| Crystal | Symmetry | Method | Remark | Surface energy [J/m²] |
|---|---|---|---|---|
| tetragonal Sr₂Mn₂OSe₂F₂ (1 0 5) | I4/mmm | r2SCAN | may be polar | 0.81 |